## AgTiF5 (C2/c)
r²SCAN results
average QTAIM atomic volume of Ag: 20.2 Å3
average QTAIM atomic volume of Ti: 6.6 Å3
average QTAIM atomic volume of F: 15.5 Å3

## Pd15Zn4Sb (P4/mmm)
r²SCAN results
average QTAIM atomic volume of Pd: 15.7 Å3
average QTAIM atomic volume of Zn: 11.3 Å3
average QTAIM atomic volume of Sb: 16.6 Å3

## MgTi4Pt5 (P4/mmm)
r²SCAN results
average QTAIM atomic volume of Mg: 5.2 Å3
average QTAIM atomic volume of Ti: 9.7 Å3
average QTAIM atomic volume of Pt: 22.0 Å3

## AgIn7 (Fm-3m)
r²SCAN results
average QTAIM atomic volume of Ag: 23.5 Å3
average QTAIM atomic volume of In: 25.2 Å3

## Sc3Ni7B2 (P63/mmc)
r²SCAN results
average QTAIM atomic volume of Sc: 10.7 Å3
average QTAIM atomic volume of Ni: 13.6 Å3
average QTAIM atomic volume of B: 7.8 Å3

## FeCo3 (P4/mmm)
r²SCAN results
average QTAIM atomic volume of Fe: 11.2 Å3
average QTAIM atomic volume of Co: 11.1 Å3

## In2SnSe (I-42d)
r2SCAN+rVV10 results
average QTAIM atomic volume of In: 28.1 Å3
average QTAIM atomic volume of Sn: 37.7 Å3
average QTAIM atomic volume of Se: 36.4 Å3

## Hf2NiGe (P21/m)
r²SCAN results
average QTAIM atomic volume of Hf: 14.8 Å3
average QTAIM atomic volume of Ni: 18.2 Å3
average QTAIM atomic volume of Ge: 21.4 Å3

## ZrNiZn2 (Pmmn)
r²SCAN results
average QTAIM atomic volume of Zr: 14.7 Å3
average QTAIM atomic volume of Ni: 16.5 Å3
average QTAIM atomic volume of Zn: 14.8 Å3

## Rb3Tl2I5 (C2/m)
r2SCAN+rVV10 results
average QTAIM atomic volume of Rb: 30.3 Å3
average QTAIM atomic volume of Tl: 34.9 Å3
average QTAIM atomic volume of I: 58.8 Å3

## La5Bi4S (Immm)
r2SCAN+rVV10 results
average QTAIM atomic volume of La: 24.9 Å3
average QTAIM atomic volume of Bi: 45.8 Å3
average QTAIM atomic volume of S: 33.6 Å3

## Bi7ScTi6O24 (P1)
r²SCAN results
average QTAIM atomic volume of Bi: 17.7 Å3
average QTAIM atomic volume of Sc: 8.7 Å3
average QTAIM atomic volume of Ti: 7.2 Å3
average QTAIM atomic volume of O: 12.8 Å3

## LaNiRhSnAs (P4/nmm)
r²SCAN results
average QTAIM atomic volume of La: 21.3 Å3
average QTAIM atomic volume of Ni: 13.7 Å3
average QTAIM atomic volume of Rh: 21.6 Å3
average QTAIM atomic volume of Sn: 20.1 Å3
average QTAIM atomic volume of As: 20.0 Å3

## Ti3BiTe (P21/m)
r²SCAN results
average QTAIM atomic volume of Ti: 13.9 Å3
average QTAIM atomic volume of Bi: 32.1 Å3
average QTAIM atomic volume of Te: 34.9 Å3

## Rh4AgGa5 (P4/mmm)
r²SCAN results
average QTAIM atomic volume of Rh: 16.4 Å3
average QTAIM atomic volume of Ag: 17.7 Å3
average QTAIM atomic volume of Ga: 11.7 Å3

## phenakite-type Be2GeO4
r²SCAN results
average QTAIM atomic volume of Be: 1.4 Å3
average QTAIM atomic volume of Ge: 7.4 Å3
average QTAIM atomic volume of O: 13.9 Å3